Computed values

vacant O site near the boundary between HfO2/SiO2 and a Si0.75Ge0.25(001) layer constrained to the in-plane Si lattice constant, 2.8 Å into the amorphous SiO2 from interface 1, the upper (001) face of Si0.75Ge0.25 against SiO2 by HISS (remark: one site in one model; shallow levels aren't counted) -> stable charge state for E_F from E_V to E_C in Si0.75Ge0.25 0.00 e
SiH2CH3 on Ru/Si-terminated RuSi(110) (CsCl type) with 14.4 Si/nm² precoverage, 0.97 nm² cell by rev-vdW-DF2 (remark: this method missed its lab check on clean surfaces; the surface itself rearranges) -> ΔE_form with CH4, SiH4 and H2 gases as the energy reference -0.19 eV, weakening of adsorption relative to the clean surface (positive if weaker) 0.97 eV
CH3C* → CH2C* + H* step on a θ-CuAl2(101) slab with mixed Al/Cu termination by r2SCAN+rVV10//rev-vdW-DF2 (remark: the same calculation in rev-vdW-DF2 missed its lab check) -> intrinsic activation energy of the surface step, from the adsorbed reactant 0.91 eV
otherwise clean Ge(001)-2×1, reaction H* + H* → H2(g) (recombinative desorption) at facing atoms of two dimer rows (Ge-H and Ge-H), 2.56 nm² cell by rev-vdW-DF2//r2SCAN+rVV10 (remark: not checked against measurements) -> reaction energy to the separated products 0.48 eV, ΔE_rxn (adsorbed products, before desorption) 0.42 eV, E_des of the gaseous product 0.06 eV
amorphous In-Zn oxide (In:Zn = 5:1), O atom (bonded to 3 In; to 4 In without the defect; 3.26 Å from the defect) at an O vacancy with one H 3.7 Å away (charge -1; as H on metal; the missing O was bonded to 3 In; the metals nearest to the vacant site are In at 1.9 Å, In at 2.0 Å, In at 2.4 Å, In at 2.7 Å and Zn at 4.0 Å) by r²SCAN (remark: such values missed their lab check; a learned potential made the glass; the structure isn't a minimum in HSE06; it may ionize in a larger cell; metals trap two of the electrons, and in HSE06 such forms are almost never as stable as charge +1; the sign means little, as η is near 1) -> ¹⁷O quadrupole coupling C_Q (eQV_zz/h) -4.70 MHz, electric-field-gradient (EFG) asymmetry η 0.91
amorphous oxide with a metal composition of In:Ga:Zn = 4:1:1, In atom (bonded to 5 O; 2.96 Å from the defect) at interstitial H (charge -1; as a hydroxyl; nearest metals Zn at 2.3 Å, In at 2.6 Å, In at 2.6 Å, Zn at 2.9 Å and In at 3.0 Å) by r²SCAN (remark: such values missed their lab check, which had only other elements; a learned potential made the glass; it may ionize in a larger cell; metals trap two of the electrons, and in HSE06 such forms are almost never as stable as charge +1) -> quadrupole coupling constant C_Q of ¹¹⁵In 270 MHz, electric-field-gradient (EFG) asymmetry η 0.32
sandwich of non-crystalline HfO2 between TaN(001) slabs (oxygen content raised by 4.8 atoms per nm²), added O atom (bonded to 4 Ta at 1.99 to 2.07 Å; 3.2 Å into the electrode from the electrode's outer plane) at interstitial O (3.2 Å into the electrode from the electrode's outer plane) in a stack by r2SCAN ΔSCF (remark: atoms' shifts narrowly missed their lab check; one small model of the interface; the stack has a lower, rebuilt form; includes a wider rearrangement of the stack; the shift's zero is unsure by a few tenths of an eV; includes this model's interface dipole) -> E_B(O 1s) − ⟨E_B⟩(O 1s in defect-free amorphous HfO2, 3–5.5 Å from the metal) 0.42 eV
Sn (No. 141), white-tin-type structure, in shear on (010) along [001], other stresses relaxed by r²SCAN -> Sn–Sn distance for the most elongated Sn–Sn neighbor pair under 7.4% shear strain 3.099 angstrom, Sn–Sn distance for the most elongated Sn–Sn neighbor pair under 7.9% shear strain 3.107 angstrom, Sn–Sn distance for the most elongated Sn–Sn neighbor pair under 8.8% shear strain 3.144 angstrom, Sn–Sn distance for the most elongated Sn–Sn neighbor pair under 10.5% shear strain 3.190 angstrom
Al3 Sc1 (No. 221), L12 structure, in compression along [111], other stresses relaxed by r²SCAN -> ε_trans along [1-10] at ε_axial = −0.8% 0.1 %, ε_trans along [1-10] at ε_axial = −2% 0.3 %, ε_trans along [1-10] at ε_axial = −4% 0.7 %, ε_trans along [1-10] at ε_axial = −6% 1.3 %, ε_trans along [1-10] at ε_axial = −8% 1.9 %, ε_trans along [1-10] at ε_axial = −10% 2.5 %
CuAu-I ordered InGaAs2, iridium on the gallium site (Ir(Ga)), an ordered alloy, in its lowest form at each charge by r²SCAN (remark: not checked against measurements) -> Ω_rel for q = +2 with E_F at the valence-band maximum 1.0 Å3, relaxation volume in charge state +2 with the Fermi level at the conduction band minimum 31.8 Å3, formation energy shift per percent of tensile biaxial (001) strain, q = +2, at E_F = E_V -63 meV/%, sensitivity of the formation energy to tensile strain along [100] of the tetragonal unit cell with transverse directions stress-free, charge state +2, E_F = VBM -31 meV/%
Ga-Zn-O in the amorphous phase (Ga:Zn at. ratio 2:1), Ga atom (bonded to 4 O; 3.98 Å from the defect) at interstitial H (charge -1; as a hydroxyl; nearest metals Ga at 2.4 Å, Ga at 2.4 Å, Ga at 2.6 Å, Ga at 2.9 Å and Ga at 3.0 Å) by HSE06 on r2SCAN geometries (remark: such values missed their lab check; a learned potential made the glass; metals trap two of the electrons; includes a lasting rearrangement of the glass) -> C_Q(⁷¹Ga) -16.2 MHz
beta-Ga2O3 (C2/m), Os on Ga's site, on the Ga site with 6 O neighbours at a mean 2.00 Å, net spin 2 μB at charge +1 and 1 μB at charge 0 by HSE (remark: such energies were too low in their lab check) -> vertical optical transition energy for electron ionization at q = 0 1.63 eV
an N dangling bond (backed by two Si and one Ga) with added F near the interface of Si3N4 on the polar faces of Al0.25Ga0.75N, 1.4 Å into the amorphous Si3N4 from interface 1, the metal face, (0001), of Al0.25Ga0.75N against Si3N4 by HSE (remark: one site in one model; this method missed its lab check) -> isotropic part of the 14N hyperfine tensor at the atom with the largest spin, charge state +1 27.3 MHz
wurtzite CdSe (P63mc) with an In-for-Cd substitution level of 1.39%, 2.4×10²⁰ per cm³, periodic array of neutral dopants, at the undoped r2SCAN+rVV10 lattice, no spin-orbit coupling by r²SCAN (remark: not checked against measurements) -> rms electron–defect scattering matrix element of the dopant multiplied by supercell volume Ω, for q = 0.30 Å⁻¹ at 0.56 eV from the conduction band edge 220 eV Å³
extra Au atom in fluorosilicate glass (SiOF) with 7% F, charge 0, mean over cells' lowest sites by r²SCAN (remark: not checked against measurements; the glass is a bond-switching model) -> heat of solution relative to bulk Au 3.06 eV, solution energy with a gas-phase Au atom as reference -0.37 eV
Si3H8* → SiH3SiH2* + SiH3* step on Si-terminated CoSi2(111) already holding 3.6 CO* per nm², 1.12 nm² cell by harmonic transition-state theory on RPBE//rev-vdW-DF2 (remark: the reactant is unbound in this method, so this means little) -> decadic logarithm of the forward rate coefficient in s⁻¹ at 200 °C -1.9, decadic logarithm of the forward rate coefficient in s⁻¹ at 300 °C 0.4, decadic logarithm of the forward rate coefficient in s⁻¹ at 400 °C 2.1